| formula | space group | system | theory | remark | result |
|---|---|---|---|---|---|
| SnIrTiLi | F-43m, no. 216 | - | r2SCAN | - | lowest ω_opt(Γ) (< 0 if imaginary) 167.8 cm^-1 |
| Nb5LaK2O15 | P4/mbm, no. 127 | (001) biaxial strain, ε = -2.4% | PBEsol | - | lowest ω_opt(Γ) (< 0 if imaginary) -230.1 cm^-1; ε∞ (isotropic average) 6.019; direction-averaged n(0) 2.453; birefringence Δn (ne − no) 0.087 |
| Cu4AgPt2 | R3m, no. 160 | - | EAM (force field) | - | lowest ω_opt(Γ) (< 0 if imaginary) 27.93 cm^-1 |
| uranium boron carbide (UBC) | Cmcm, no. 63 | (001) biaxial strain, ε = +1.6% | PET-OMat-S (machine-learned potential) | - | lowest ω_opt(Γ) (< 0 if imaginary) 116.3 cm^-1 |
| MnMgBa2O6 | Fm-3m, no. 225 | - | CHGNet 0.3.0 (machine-learned potential) | - | lowest ω_opt(Γ) (< 0 if imaginary) 91.01 cm^-1 |
| CoMnVGe | P4mm, no. 99 | - | PBEsol | - | lowest ω_opt(Γ) (< 0 if imaginary) 166.0 cm^-1 |
| Pt3Zr5 | P-4m2, no. 115 | - | EAM (force field) | - | lowest ω_opt(Γ) (< 0 if imaginary) 22.91 cm^-1 |
| Hf5C4O | R-3m, no. 166 | - | PBEsol | - | lowest ω_opt(Γ) (< 0 if imaginary) 65.99 cm^-1 |
| Sn2KAs2 | R-3m, no. 166 | - | PET-MAD-S 1.6 (machine-learned potential) | - | lowest ω_opt(Γ) (< 0 if imaginary) 35.88 cm^-1 |
| In3As2Sb | Immm, no. 71 | - | PET-OMAD-S (machine-learned potential) | - | lowest ω_opt(Γ) (< 0 if imaginary) 42.47 cm^-1 |
| MgBa5 | P4/mmm, no. 123 | - | HSE06 | - | lowest ω_opt(Γ) (< 0 if imaginary) 26.91 cm^-1 |
| Ni9Y2Mg | R3m, no. 160 | - | SevenNet-0 (machine-learned potential) | - | lowest ω_opt(Γ) (< 0 if imaginary) 91.73 cm^-1 |
| Cs2MoBr5I | I4mm | - | SevenNet-l3i5 (machine-learned potential) | - | lowest ω_opt(Γ) (< 0 if imaginary) 25.99 cm^-1 |
| CuIrLa | Imma, no. 74 | - | HSE06 | - | lowest ω_opt(Γ) (< 0 if imaginary) 65.40 cm^-1 |
| Zr2Ti2CN3 | R-3m, no. 166 | - | PET-MAD-S 1.6 (machine-learned potential) | - | lowest ω_opt(Γ) (< 0 if imaginary) 135.3 cm^-1 |
| WMoS3Se | - | sheet, +2% uniaxial strain in its plane, at right angles to a shortest lattice vector, other dimensions held | PET-OMat-S (machine-learned potential) | - | lowest ω_opt(Γ) (< 0 if imaginary) 119.7 cm^-1 |
| CuPt4Ba2Ge3 | P-4m2, no. 115 | - | PET-MAD-S 1.6 (machine-learned potential) | - | lowest ω_opt(Γ) (< 0 if imaginary) 32.90 cm^-1 |
| YIn3AlN5 | Imm2 | - | SevenNet-l3i5 (machine-learned potential) | - | lowest ω_opt(Γ) (< 0 if imaginary) 67.89 cm^-1 |
| lead zirconate titanate 50/50 (Pb2ZrTiO6) | Fm-3m, no. 225 | - | PBEsol | - | lowest ω_opt(Γ) (< 0 if imaginary) -140.4 cm^-1 |
| Pd4TiSc3 | I4/mmm, no. 139 | - | PET-MAD-S 1.6 (machine-learned potential) | - | lowest ω_opt(Γ) (< 0 if imaginary) 47.45 cm^-1 |
| Pb3Pd2RuMg3 | P-62m, no. 189 | - | PBEsol | - | lowest ω_opt(Γ) (< 0 if imaginary) 65.87 cm^-1 |
| Zn6CoMn | Fm-3m, no. 225 | - | MACE-MPA-0 (machine-learned potential) | - | lowest ω_opt(Γ) (< 0 if imaginary) 100.1 cm^-1 |
| Ni5CoFe | R3m, no. 160 | - | EAM (force field) | - | lowest ω_opt(Γ) (< 0 if imaginary) 57.90 cm^-1 |
| GaNa2BO4 | I-4, no. 82 | - | PBEsol | - | lowest ω_opt(Γ) (< 0 if imaginary) 121.3 cm^-1; ε∞ (isotropic average) 3.005; direction-averaged n(0) 1.733; birefringence Δn (ne − no) 0.010 |
| In2Fe | Fddd, no. 70 | - | MACE-MPA-0 (machine-learned potential) | not the ground state | lowest ω_opt(Γ) (< 0 if imaginary) -76.09 cm^-1 |
| PtNiCa2O6 | P-3m1, no. 164 | - | PBEsol | - | lowest ω_opt(Γ) (< 0 if imaginary) -157.7 cm^-1 |
| ScTa2Ga4 | I4/mmm | - | PBEsol | - | lowest ω_opt(Γ) (< 0 if imaginary) 80.07 cm^-1 |
| SnAgSb | F-43m, no. 216 | - | vdW-DF-cx | - | lowest ω_opt(Γ) (< 0 if imaginary) 64.99 cm^-1 |
| Hg3STe2 | Imm2 | - | PET-OMAD-S (machine-learned potential) | - | lowest ω_opt(Γ) (< 0 if imaginary) 15.26 cm^-1 |
| FeMn2As | F-43m, no. 216 | - | PBEsol | - | lowest ω_opt(Γ) (< 0 if imaginary) 221.9 cm^-1 |
| Cd3Pb2SeTe4 | Cm, no. 8 | - | PET-MAD-S 1.6 (machine-learned potential) | - | lowest ω_opt(Γ) (< 0 if imaginary) 15.99 cm^-1 |
| Al3CuSc2 | P3m1, no. 156 | - | PET-OMAD-S (machine-learned potential) | - | lowest ω_opt(Γ) (< 0 if imaginary) 126.0 cm^-1 |